Crystal & Symmetry & Case & Method & Result \\
\hline
tetragonal ScNbMoGa & P4mm, tetragonal & +1% biaxial strain in the (110) plane & PET-OMat-S (machine-learned potential) & minimum optical phonon frequency ω$_{min}$ at the Γ point (imaginary modes negative) 114.8 cm⁻¹ \\
cubic Co$_2$LiSn & Fm$\bar{3}$m, cubic & on the lattice of Co2FeSn & WC & net spin moment 0.00 μB/atom \\